{"formula": "solid Co(hmds)(tmeda)(C4H14NSi2) (C4H14NSi2 has SMILES C[SiH](C)[N-][SiH](C)C)", "case": "molecular crystal, space group P21, 2 formula units per primitive cell", "xc": "PBE0-D4//rev-vdW-DF2", "remark": "the same calculation in rev-vdW-DF2 missed its lab check on differences between like compounds", "static sublimation energy (no vibrations) [kJ/mol]": 122.5, "sublimation enthalpy at 298 K (estimated as the static energy minus 2RT) [kJ/mol]": 117.5, "D4 dispersion part of the static sublimation energy [kJ/mol]": 132.6}
{"formula": "solid Ca(C14H23)2(thf) (C14H23 has SMILES CC(C)c1cc(C(C)C)c(C(C)C)[cH-]1)", "case": "molecular crystal, space group C2/c, 2 formula units per primitive cell, hypothetical packing copied from the Sr analogue", "xc": "r2SCAN+rVV10//rev-vdW-DF2", "remark": "the same calculation in rev-vdW-DF2 missed its lab check on differences between like compounds", "static sublimation energy (no vibrations) [kJ/mol]": 180.0, "sublimation enthalpy at 298 K (estimated as the static energy minus 2RT) [kJ/mol]": 175.1}
{"formula": "sublimation Ga2(C7H10NO)2(Me)4(s) → Ga2(C7H10NO)2(Me)4(g) (C7H10NO has SMILES [O-]N=C1CC2CCC1C2)", "case": "molecular crystal, space group C2/c, 2 formula units per primitive cell", "xc": "r2SCAN-D4//rev-vdW-DF2", "remark": "the same calculation in rev-vdW-DF2 missed its lab check on differences between like compounds", "static sublimation energy (no vibrations) [kJ/mol]": 140.0, "sublimation enthalpy at 298 K (estimated as the static energy minus 2RT) [kJ/mol]": 135.0, "D4 dispersion part of the static sublimation energy [kJ/mol]": 91.6}
{"formula": "solid Mo(C11H19N2)3(NMe2) (C11H19N2 has SMILES CC(C)(C)c1cc(C(C)(C)C)[n-]n1)", "case": "molecular crystal, space group P-1, 2 formula units per primitive cell, an ordered model of a disordered crystal", "xc": "PBE0-D4//rev-vdW-DF2", "remark": "the same calculation in rev-vdW-DF2 missed its lab check on differences between like compounds", "static sublimation energy (no vibrations) [kJ/mol]": 134.3, "sublimation enthalpy at 298 K (estimated as the static energy minus 2RT) [kJ/mol]": 129.3, "D4 dispersion part of the static sublimation energy [kJ/mol]": 173.5}
{"formula": "solid Zr(hmds)(C5H5)Cl2", "case": "molecular crystal, space group P-1, 2 formula units per primitive cell, hypothetical packing copied from the Ti analogue", "xc": "r2SCAN-D4//rev-vdW-DF2", "remark": "the same calculation in rev-vdW-DF2 missed its lab check on differences between like compounds", "static sublimation energy (no vibrations) [kJ/mol]": 105.6, "sublimation enthalpy at 298 K (estimated as the static energy minus 2RT) [kJ/mol]": 100.6, "D4 dispersion part of the static sublimation energy [kJ/mol]": 67.8}
{"formula": "solid Zn(C11H22N2PS2)2 (C11H22N2PS2 has SMILES CC(C)P([S-])(=NC(=S)N1CCCC1)C(C)C)", "case": "molecular crystal, space group P21/c, 4 formula units per primitive cell, an ordered model of a disordered crystal", "xc": "r2SCAN-D4//rev-vdW-DF2", "remark": "the same calculation in rev-vdW-DF2 missed its lab check on differences between like compounds", "static sublimation energy (no vibrations) [kJ/mol]": 186.4, "sublimation enthalpy at 298 K (estimated as the static energy minus 2RT) [kJ/mol]": 181.4, "D4 dispersion part of the static sublimation energy [kJ/mol]": 124.3}
{"formula": "solid Ti(C14H18)(Me)2 (C14H18 has SMILES CC1=C(C)C2=C(C)C(C)=C(C)C2=C1C)", "case": "molecular crystal, space group P21/c, 4 formula units per primitive cell", "xc": "PBE0-D4//rev-vdW-DF2", "remark": "the same calculation in rev-vdW-DF2 missed its lab check on differences between like compounds", "static sublimation energy (no vibrations) [kJ/mol]": 88.3, "sublimation enthalpy at 298 K (estimated as the static energy minus 2RT) [kJ/mol]": 83.4, "D4 dispersion part of the static sublimation energy [kJ/mol]": 97.1}
{"formula": "sublimation Cu4(C6H15SSi)4(s) → Cu4(C6H15SSi)4(g) (C6H15SSi has SMILES CC(C)(C)[Si](C)(C)[S-])", "case": "molecular crystal, space group P-1, 2 formula units per primitive cell", "xc": "r2SCAN-D4//rev-vdW-DF2", "remark": "the same calculation in rev-vdW-DF2 missed its lab check on differences between like compounds", "static sublimation energy (no vibrations) [kJ/mol]": 180.5, "sublimation enthalpy at 298 K (estimated as the static energy minus 2RT) [kJ/mol]": 175.6, "D4 dispersion part of the static sublimation energy [kJ/mol]": 137.0}
{"formula": "FeRu2(CO)12(s)", "case": "molecular crystal, space group Aea2, 4 formula units per primitive cell", "xc": "r2SCAN+rVV10//rev-vdW-DF2", "remark": "the same calculation in rev-vdW-DF2 missed its lab check on differences between like compounds", "static sublimation energy (no vibrations) [kJ/mol]": 122.8, "sublimation enthalpy at 298 K (estimated as the static energy minus 2RT) [kJ/mol]": 117.9}
{"formula": "Mn(CO)5H(s)", "case": "molecular crystal, space group C2/c, 4 formula units per primitive cell", "xc": "PBE0-D4//rev-vdW-DF2", "remark": "the same calculation in rev-vdW-DF2 missed its lab check on differences between like compounds", "static sublimation energy (no vibrations) [kJ/mol]": 61.6, "sublimation enthalpy at 298 K [kJ/mol]": 56.9, "D4 dispersion part of the static sublimation energy [kJ/mol]": 65.8}
{"formula": "the sublimation 1/2 Cu2(C14H25N2O)2(s) → CuC14H25N2O(g) (C14H25N2O has SMILES COC(=NC1CCCCC1)[N-]C1CCCCC1)", "case": "molecular crystal, space group P21/c, 2 formula units per primitive cell", "xc": "r2SCAN-D4//rev-vdW-DF2", "remark": "the same calculation in rev-vdW-DF2 missed its lab check on differences between like compounds", "static sublimation energy (no vibrations) [kJ/mol]": 345.7, "sublimation enthalpy at 298 K [kJ/mol]": 339.8}
{"formula": "sublimation 1/2 Ga2(hmds)2(C7H17N2)2H2(s) → GaC13H36N3Si2(g) (C7H17N2 has SMILES CN(C)CC(C)(C)C[NH-])", "case": "molecular crystal, space group P21/c, 2 formula units per primitive cell", "xc": "r2SCAN-D4//rev-vdW-DF2", "remark": "the same calculation in rev-vdW-DF2 missed its lab check on differences between like compounds", "static sublimation energy (no vibrations) [kJ/mol]": 148.2, "sublimation enthalpy at 298 K (estimated as the static energy minus 2RT) [kJ/mol]": 143.3}
{"formula": "sublimation 2 Al(C7H18N2)H3(s) → Al2C14H42N4(g) (C7H18N2 has SMILES CN(C)CCCN(C)C)", "case": "chain structure, space group Pbca, 8 formula units per primitive cell", "xc": "r2SCAN+rVV10//rev-vdW-DF2", "remark": "the same calculation in rev-vdW-DF2 missed its lab check on differences between like compounds", "static sublimation energy (no vibrations) [kJ/mol]": 176.5, "sublimation enthalpy at 298 K (estimated as the static energy minus 2RT) [kJ/mol]": 171.6}
{"formula": "solid Mg(C8H20N2)(hfac)2 (C8H20N2 has SMILES CCN(CC)CCN(C)C)", "case": "molecular crystal, space group P21/c, 4 formula units per primitive cell, an ordered model of a disordered crystal", "xc": "rev-vdW-DF2", "remark": "this method missed its lab check on differences between like compounds; this functional's sublimation energies depend on the pseudopotentials", "static sublimation energy (no vibrations) [kJ/mol]": 121.3, "sublimation enthalpy at 298 K (estimated as the static energy minus 2RT) [kJ/mol]": 116.3, "energy to separate the crystal into unrelaxed molecules [kJ/mol]": 126.5, "energy change of a free molecule on relaxing from its shape in the crystal [kJ/mol]": -5.2}
{"formula": "solid In(C5H15N2Si)3 (C5H15N2Si has SMILES CN(C)[N-][Si](C)(C)C)", "case": "molecular crystal, space group P-1, 4 formula units per primitive cell", "xc": "r2SCAN+rVV10//rev-vdW-DF2", "remark": "the same calculation in rev-vdW-DF2 missed its lab check on differences between like compounds", "static sublimation energy (no vibrations) [kJ/mol]": 130.6, "sublimation enthalpy at 298 K (estimated as the static energy minus 2RT) [kJ/mol]": 125.6}
{"formula": "sublimation 1/3 Cu3(C5ClF6N2)3(s) → CuC5ClF6N2(g) (C5ClF6N2 has SMILES FC(F)(F)c1n[n-]c(C(F)(F)F)c1Cl)", "case": "molecular crystal, space group P-1, 2 formula units per primitive cell, an ordered model of a disordered crystal", "xc": "PBE0-D4//rev-vdW-DF2", "remark": "the same calculation in rev-vdW-DF2 missed its lab check on differences between like compounds", "static sublimation energy (no vibrations) [kJ/mol]": 290.2, "sublimation enthalpy at 298 K (estimated as the static energy minus 2RT) [kJ/mol]": 285.3}
{"formula": "reaction (1/2) W2Br8S2(cr) → WBr4S(g)", "case": "molecular crystal, space group P21/c, 2 formula units per primitive cell", "xc": "PBE0-D4//rev-vdW-DF2", "remark": "the same calculation in rev-vdW-DF2 missed its lab check on differences between like compounds", "static sublimation energy (no vibrations) [kJ/mol]": 112.6, "sublimation enthalpy at 298 K [kJ/mol]": 107.7}
{"formula": "solid Si3NH9 (SMILES [SiH3]N([SiH3])[SiH3])", "case": "molecular crystal, space group P-1, 2 formula units per primitive cell", "xc": "PBE0-D4//rev-vdW-DF2", "remark": "the same calculation in rev-vdW-DF2 missed its lab check on differences between like compounds", "static sublimation energy (no vibrations) [kJ/mol]": 61.4, "sublimation enthalpy at 298 K [kJ/mol]": 56.1, "D4 dispersion part of the static sublimation energy [kJ/mol]": 64.3}
{"formula": "solid Cr(C5H7O2)3", "case": "molecular crystal, space group P21/c, 4 formula units per primitive cell", "xc": "r2SCAN+rVV10//rev-vdW-DF2", "remark": "the same calculation in rev-vdW-DF2 missed its lab check on differences between like compounds", "static sublimation energy (no vibrations) [kJ/mol]": 151.4, "sublimation enthalpy at 298 K [kJ/mol]": 146.4}
{"formula": "solid Ti(C6H10NO2)2(OtBu)2 (C6H10NO2 has SMILES CC([O-])=CC(=O)N(C)C)", "case": "molecular crystal, space group C2/c, 2 formula units per primitive cell", "xc": "rev-vdW-DF2", "remark": "this method missed its lab check on differences between like compounds; this functional's sublimation energies depend on the pseudopotentials", "static sublimation energy (no vibrations) [kJ/mol]": 155.0, "sublimation enthalpy at 298 K (estimated as the static energy minus 2RT) [kJ/mol]": 150.1, "energy to separate the crystal into unrelaxed molecules [kJ/mol]": 165.6, "energy change of a free molecule on relaxing from its shape in the crystal [kJ/mol]": -10.6}
{"formula": "the sublimation Ga2(C7H13N2)2(Me)4(s) → Ga2(C7H13N2)2(Me)4(g) (C7H13N2 has SMILES CC(C)[N-]C1=NCCC1)", "case": "molecular crystal, space group P21/c, 2 formula units per primitive cell, hypothetical packing copied from the Al analogue", "xc": "PBE0-D4//rev-vdW-DF2", "remark": "the same calculation in rev-vdW-DF2 missed its lab check on differences between like compounds", "static sublimation energy (no vibrations) [kJ/mol]": 125.8, "sublimation enthalpy at 298 K [kJ/mol]": 120.2, "D4 dispersion part of the static sublimation energy [kJ/mol]": 138.9}
{"formula": "solid W(C5H12N2S)(CO)5 (C5H12N2S has SMILES CN(C)C(=S)N(C)C)", "case": "molecular crystal, space group P21/c, 4 formula units per primitive cell", "xc": "r2SCAN+rVV10//rev-vdW-DF2", "remark": "the same calculation in rev-vdW-DF2 missed its lab check on differences between like compounds", "static sublimation energy (no vibrations) [kJ/mol]": 144.2, "sublimation enthalpy at 298 K [kJ/mol]": 138.7}
{"formula": "solid Ga2(NEt2)2(tBu)Cl3", "case": "molecular crystal, space group P21/c, 4 formula units per primitive cell", "xc": "r2SCAN-D4//rev-vdW-DF2", "remark": "the same calculation in rev-vdW-DF2 missed its lab check on differences between like compounds", "static sublimation energy (no vibrations) [kJ/mol]": 117.7, "sublimation enthalpy at 298 K (estimated as the static energy minus 2RT) [kJ/mol]": 112.8, "D4 dispersion part of the static sublimation energy [kJ/mol]": 74.4}
{"formula": "solid C10H24Cl2N6Si (SMILES CN(C)C(=N[Si](Cl)(Cl)N=C(N(C)C)N(C)C)N(C)C)", "case": "molecular crystal, space group P21/c, 4 formula units per primitive cell, hypothetical packing copied from the Ge analogue", "xc": "r2SCAN+rVV10//rev-vdW-DF2", "remark": "the same calculation in rev-vdW-DF2 missed its lab check on differences between like compounds", "static sublimation energy (no vibrations) [kJ/mol]": 141.9, "sublimation enthalpy at 298 K (estimated as the static energy minus 2RT) [kJ/mol]": 137.0}
{"formula": "SiH3I(s)", "case": "molecular crystal, space group P21/c, 4 formula units per primitive cell", "xc": "r2SCAN+rVV10//rev-vdW-DF2", "remark": "the same calculation in rev-vdW-DF2 missed its lab check on differences between like compounds", "static sublimation energy (no vibrations) [kJ/mol]": 44.4, "sublimation enthalpy at 298 K [kJ/mol]": 39.7}
{"formula": "solid Au(C9H18N2)(hmds) (C9H18N2 has SMILES CC(C)N1[C-]=[N+](C(C)C)CC1)", "case": "molecular crystal, space group C2/c, 2 formula units per primitive cell", "xc": "PBE0-D4//rev-vdW-DF2", "remark": "the same calculation in rev-vdW-DF2 missed its lab check on differences between like compounds", "static sublimation energy (no vibrations) [kJ/mol]": 131.4, "sublimation enthalpy at 298 K (estimated as the static energy minus 2RT) [kJ/mol]": 126.5, "D4 dispersion part of the static sublimation energy [kJ/mol]": 136.7}
{"formula": "solid La(C13H23)3 (C13H23 has SMILES C=C(C=C([CH2-])C(C)(C)C)C(C)(C)C)", "case": "molecular crystal, space group P-1, 2 formula units per primitive cell", "xc": "r2SCAN-D4//rev-vdW-DF2", "remark": "the same calculation in rev-vdW-DF2 missed its lab check on differences between like compounds", "static sublimation energy (no vibrations) [kJ/mol]": 145.1, "sublimation enthalpy at 298 K (estimated as the static energy minus 2RT) [kJ/mol]": 140.2, "D4 dispersion part of the static sublimation energy [kJ/mol]": 111.5}
{"formula": "sublimation 1/2 Mn2(C4H14NSi2)4(s) → MnC8H28N2Si4(g) (C4H14NSi2 has SMILES C[SiH](C)[N-][SiH](C)C)", "case": "molecular crystal, space group P-1, 1 formula unit per primitive cell", "xc": "r2SCAN-D4//rev-vdW-DF2", "remark": "the same calculation in rev-vdW-DF2 missed its lab check on differences between like compounds; the crystal's bond lengths may be wrong, to judge by measurements", "static sublimation energy (no vibrations) [kJ/mol]": 172.3, "sublimation enthalpy at 298 K (estimated as the static energy minus 2RT) [kJ/mol]": 167.3}
{"formula": "solid Al(C3H9As)Cl3 (C3H9As has SMILES C[As](C)C)", "case": "molecular crystal, space group P21/m, 2 formula units per primitive cell, hypothetical packing copied from the Ga analogue", "xc": "PBE0-D4//rev-vdW-DF2", "remark": "the same calculation in rev-vdW-DF2 missed its lab check on differences between like compounds", "static sublimation energy (no vibrations) [kJ/mol]": 106.2, "sublimation enthalpy at 298 K [kJ/mol]": 100.9, "D4 dispersion part of the static sublimation energy [kJ/mol]": 84.1}
{"formula": "solid Ti(C5H4tBu)2Cl2", "case": "molecular crystal, space group P21, 2 formula units per primitive cell", "xc": "rev-vdW-DF2", "remark": "this method missed its lab check on differences between like compounds; this functional's sublimation energies depend on the pseudopotentials", "static sublimation energy (no vibrations) [kJ/mol]": 146.1, "sublimation enthalpy at 298 K (estimated as the static energy minus 2RT) [kJ/mol]": 141.2, "energy to separate the crystal into unrelaxed molecules [kJ/mol]": 150.8, "energy change of a free molecule on relaxing from its shape in the crystal [kJ/mol]": -4.7}
{"formula": "sublimation 1/2 Ti2(C10H15N)2(NMe2)4(s) → TiC14H27N3(g) (C10H15N has SMILES [N-2]C12CC3CC(CC(C3)C1)C2)", "case": "molecular crystal, space group P21/c, 2 formula units per primitive cell", "xc": "rev-vdW-DF2", "remark": "this method missed its lab check on differences between like compounds; this functional's sublimation energies depend on the pseudopotentials", "static sublimation energy (no vibrations) [kJ/mol]": 290.1, "sublimation enthalpy at 298 K (estimated as the static energy minus 2RT) [kJ/mol]": 285.1}
{"formula": "solid Sc(C7H9O2)3 (C7H9O2 has SMILES CC(=O)C1=C([O-])CCC1)", "case": "molecular crystal, space group P21/c, 4 formula units per primitive cell, hypothetical packing copied from the Al analogue", "xc": "r2SCAN-D4//rev-vdW-DF2", "remark": "the same calculation in rev-vdW-DF2 missed its lab check on differences between like compounds", "static sublimation energy (no vibrations) [kJ/mol]": 174.5, "sublimation enthalpy at 298 K (estimated as the static energy minus 2RT) [kJ/mol]": 169.5, "D4 dispersion part of the static sublimation energy [kJ/mol]": 104.3}